According to r2SCAN on r2SCAN+rVV10 geometries, a surface Hf atom (bonded to 6 O, and to N of the adsorbate; 1.1 Å below the adsorbate-free surface's top heavy atom) beside reacted Sn(NMe2)4 (turned into C8H25N4Sn (with H from the slab, on Hf and O)) on hydroxylated monoclinic HfO2(001), with 7.6 bridging OH per nm² (coverage 0.95 per nm²) (remark: other products may be lower) has a Bader atomic charge q(Hf) in the electronic ground state of 2.63 e and a q_Bader(Hf) with the core hole (hole charge included) of 2.75 e.